Calculated properties

Formula & Space group & System & Theory & Result \\
\hline
TaFeGe & Pnma & - & PBEsol & average volume per atom 13.7 Å³/atom \\
CsY(SeO3)2 & Pa-3 & - & r2SCAN & magnetic moment 0.00 μB/atom \\
OsAl3 & P4_2/mnm & temperature: 300, mass of: Os, mass: 21.6 & Boltzmann equation in the hybrid HSE06, with Os's mass set to 21.6 & orientationally averaged κph at T = 300 K from the BTE with HSE06 force constants and an artificial mass for one element 13.50 W/m-K; lattice thermal conductivity along the most conductive direction at 300 K from the Boltzmann transport equation (HSE06, atomic mass of one element changed) 13.67 W/m-K; lowest directional κL at 300 K from the HSE06 phonon Boltzmann transport equation with one element's mass modified 13.16 W/m-K; ratio of maximum to minimum directional lattice thermal conductivity at 300 K from the Boltzmann transport equation with HSE06 and a modified atomic mass for one element 1.04; mean lattice thermal conductivity κl at 300 K from HSE06 Boltzmann transport, with all elements monoisotopic and one assigned a different mass 13.51 W/m-K; mean relative phonon linewidth at 300 K (BTE, HSE06, one element's mass changed) 0.91 % \\
Ag2BeSnS4 & I-4 & wavelength: 1550 & crystal optics for second-harmonic generation (r²SCAN+rVV10's bands, shifted to HSE06's gap) & birefringence at a wavelength of 1550 nm 0.039; min. phase-matched λ2ω 1130 nm \\